Simulation summary

According to B2GP-PLYP-D3(BJ)//ωB97X-D3(BJ), the gas-phase dissociative electron attachment e⁻ + ScI2 → ScI + I⁻ (remark: not checked against measurements; a ground state's spin is unsure) has a thermochemical onset at 0 K of 0.81 eV.

According to HSE06, the Bi_C defect in diamond (carbon) (q = +1) (remark: from a small supercell, whose images affect the defect strongly) has an isotropic on-site force constant of Bi of 59.2 eV/Å².

According to r2SCAN+rVV10, the reaction Si-H + CH3OH → Si-OCH3 + H2 of one molecule with one Si-H bond in a-SiN:H with 20 at.% H (Si44N62H26 model) (at one 1.48 Å bond picked as typical, with the attacked Si bonded to 1 H and 3 N, and the leaving H to 1 Si, in the product) (remark: the glass is a bond-switching model) has a net atomic charge on the attacked Si (Bader) of 3.11 e and a QTAIM charge of the molecule's O atom of -1.40 e.

According to rev-vdW-DF2//r2SCAN+rVV10, atomic N adsorbed on α-cristobalite SiO2(101) with 4.9 single silanols per nm² (coverage 0.61 per nm², reacted: NH (with H from the surface, on O)) (remark: the same calculation in r2SCAN+rVV10 missed its lab check; other products may be lower) has an energy change on reactive adsorption of the gas-phase molecule (negative if exothermic) of -2.06 eV.

According to DD-PBE0 on HSE06 geometries, a vacancy of Ge next to a vacancy of Si in zinc-blende SiGe (F-43m) (an ordered alloy, charge -3, spin 1/2, about C1 symmetry, nucleus: Si with 4 Ge at 2.41 to 2.45 Å, 5.69 Å from the atom with the most spin) (remark: sensitive to the k-mesh; the isotropic part lacks core polarization) has a ²⁹Si Fermi contact term of -31.0 MHz and an anisotropic part b of the silicon-29 hyperfine interaction (where A∥ = a + 2b) of -4.75 MHz.

According to harmonic transition-state theory on r2SCAN+rVV10//rev-vdW-DF2, HCO* dissociation to CH* + O* at the (10-15) surface of ruthenium (remark: the same calculation in rev-vdW-DF2 missed its lab check on barriers) has a log10 of the forward rate constant in s⁻¹ at 200 °C of 7.3, a log10 of the forward rate constant in s⁻¹ at 300 °C of 8.3, a log10 of the forward rate constant in s⁻¹ at 400 °C of 9.0 and a base-10 logarithm of the per-site reverse rate constant in s⁻¹ at 300 °C and unit coverages of -1.2.

According to B2GP-PLYP-D3(BJ)//ωB97X-D3(BJ), HfH2F2 → HfHF2 + H (gas phase) (remark: not checked against measurements) has a bond cleavage energy at 0 K of 3.36 eV.

According to r2SCAN+rVV10//rev-vdW-DF2, the reaction NH3* + O* → NH2* + OH* on Si-terminated IrSi(011) (axes b < a < c) (remark: not checked against measurements) has a Δ_rE for separately adsorbed species of -1.16 eV.

According to rev-vdW-DF2, the reaction Ru(Me-amd)2* + H* → Ru(Me-amd)* + HMe-amd* on Ru/Si-terminated CsCl-type RuSi(110) (HMe-amd: N,N'-dimethylacetamidine, Me-amd: N,N'-dimethylacetamidinate) (remark: the barrier may be far too high, as the path may not begin at the reactant's lowest pose; DFT didn't follow the whole path) has a Ru-N separation at the saddle point for the dissociating bond of 2.19 Å, a N–H distance in the transition state, forming bond of 2.50 Å, an imaginary frequency of the transition state (magnitude, rigid slab) of 278 1/cm, a net QTAIM charge on the adsorbate in the transition state of -1.35 e and a ZPVE correction to the forward barrier height of -0.01 eV.

At the r2SCAN+rVV10 level, the reaction Zn(C2H5)2(g) + NH2* → NH(ZnC2H5)* + C2H6(g) (exchange with a surface group; the two bonds swap partners) at a surface Ga atom on otherwise clean GaN(10-10) (a neighbouring N bears H, 1.32 nm² cell) (remark: the saddle covers only a later part of the step) shows a zero-point contribution to the forward activation energy, from the start of the path of -0.15 eV and a zero-point energy correction to the transition-state energy relative to the separated reactants of -0.08 eV.

According to RPBE, B19 CdAu (remark: not checked against measurements) has a dimensionless electron–phonon coupling λ_el-ph of 0.602, an electron–phonon transport coupling parameter λ_tr for current along a of 0.618, an electron–phonon transport coupling parameter λ_tr for current along b of 0.676, a c-axis transport electron–phonon coupling constant of 0.662 and a logarithmically averaged phonon energy ħω_log of 4.65 meV.

According to r2SCAN on r2SCAN+rVV10 geometries, an Al atom (bonded to 2 C and Cl, and to Co of the surface) of intact adsorbed AlMe2Cl on clean CoSi2(111) with the surface stacking sequence Si/Co/Si (0.91 nm⁻² coverage) (remark: at best metastable, as a reacted form is lower) has an initial-state Bader charge of Al (no core hole) of 2.17 e, a Q_Bader of Al (final state, incl. core-hole charge) of 1.64 e and a Bader electrons gained by the adsorbate upon core-hole creation (overestimates the charge transfer) of 1.12.

According to r2SCAN+rVV10, CF adsorbed on hydroxylated m-HfO2(-111), 2.3 terminal + 2.3 bridging OH nm⁻² (associative (non-dissociative) adsorption at 0.76 nm⁻²) (remark: at best metastable, as a reacted form is lower in r2SCAN+rVV10) has a length of the shortest adsorbate-to-surface C-Hf bond of 2.24 Å, a length of the shortest adsorbate-to-surface C-O bond of 1.36 Å, a shortest donor-H-to-acceptor distance in O-H···F hydrogen bonds from the surface of 2.02 Å and a largest Δd(C-F) on adsorption of 0.080 Å.

According to r2SCAN, an O atom (bonded to 4 In; 2.87 Å from the defect) at interstitial H (charge -1; as H on metal; nearest metals In at 1.8 Å, In at 2.0 Å, In at 3.1 Å, In at 3.4 Å and In at 3.4 Å) in a-In2O3 (remark: not checked against measurements; a learned potential made the glass; usually not the lowest form at this charge; includes a lasting rearrangement of the glass; without the cell's charged background, about 0.2 eV higher per unit of positive charge; with the core hole its sign may differ) has a ΔE_B(O 1s, initial state) with respect to the pristine-film O average of 0.06 eV and an O 1s binding energy shift without final-state effects, relative to the same atom in the absence of the defect of -0.23 eV.

At the ωB97M-V/SMD//B3LYP-D4 with no outer waters level, aqueous-phase [Ni(C6H12NO4)(H2O)2]+ (octahedral, triplet, ligand bound by 2 alcohol OH, 1 amine N and 1 carboxyl O, protonated at coordinated alcohol O ×2; ligand, in any protonation state: bicinate) shows an IAO partial charge of Ni of 1.36 e, an intrinsic atomic orbital charge on the bicinate ligand of -0.54 e, an IAO charge per coordinated H2O (avg.) of 0.09 e, an intrinsic atomic orbital (IAO) charge of the most positive hydrogen of 0.435 e and a Ni spin population of 1.74.

According to rev-vdW-DF2, Ta((CH3)3CN)(N(CH3)2)3 adsorbed on N-terminated ε-TaN(10-11) (remark: some starts fell apart, so it may be short-lived) has a ΔZPE of adsorption of 0.14 eV, a q_ads (Bader) of -0.34 e, a Δφ on adsorption at 1.96 nm² per adsorbate of -0.60 eV and a highest adsorbate normal-mode frequency (harmonic approximation) of 3081 1/cm.

According to CCSD(T)//ωB97X-D3(BJ), gaseous InCl(OH)2 (name: chlorodihydroxoindium) (remark: not checked against measurements) has a vertical IP of 11.65 eV, an adiabatic ionization energy of 10.56 eV, an EA_v of 0.68 eV, an adiabatic electron affinity EA_ad of 1.70 eV and a vertical detachment energy (VDE) of the anion of 2.90 eV.

According to ωB97M-V//ωB97X-D3(BJ), the gas-phase dissociation Si(NMe2)2(OH)⁻ → Si(NMe2)(OH) + NMe2⁻ (remark: not checked against measurements) has a reaction energy for dissociation at 0 K of 2.45 eV.

At the r2SCAN+rVV10 level, anion-substituted wurtzite Al0.75Sc0.25N with 4.17 C and 4.17 O atoms per 100 anion sites (zero external stress, random alloy modelled by one Al36Sc12C2N44O2 SQS) (remark: not checked against measurements) shows a cell length a of 3.237 Å and a cell parameter c of 4.949 Å.

At the ωB97X-D3(BJ) level, gaseous HfFCl⁺ (doublet, cation of: chlorofluorohafnium) shows a ZPE of 0.083 eV.

At the CCSD(T)//ωB97X-D3(BJ) level, the gas-phase ion-pair formation e⁻ + GeH3(iBu) → GeH2(iBu)⁺ + H⁻ + e⁻ (remark: not checked against measurements) shows a thermochemical onset at 0 K of 9.81 eV.

According to ωB97M-V/SMD//B3LYP-D4, the aqueous cleavage of the Si-O bond of Si(OH)F2-OSiH3 (a cluster model of SiO2) by F⁻ (2 further explicit waters, etchant at 1 mol/L, associative path) (remark: this method missed its lab check; the change with temperature is unreliable) has a Δ‡G at 80 °C (greatest increase from the reactants or any preceding local minimum) of 76.6 kJ mol⁻¹ and a log10(k_Eyring/s⁻¹) per bond at 80 °C with 1 mol/L etchant of 1.5.

At the r2SCAN level, H_O in a-GaZnO (Ga:Zn = 1:5) (q = -1, H–Zn = 1.62 and 1.66 Å, nearest O at 2.44 Å from H) (remark: a learned potential made the glass; this method's wavenumbers just missed their lab check) shows a highest-frequency H vibrational mode (harmonic) of 1782 1/cm and a Bader charge on H of -0.45 e.

According to rev-vdW-DF2, Ta(110) with one Ta atom 2.2 Å below the surface replaced by Co (remark: this method missed its lab check on pure metals; its moment differs between functionals, so its structure may too) has a substitutional defect formation energy E_f (μ_Co from ferromagnetic bulk Co, μ_Ta from bulk Ta) of 0.25 eV.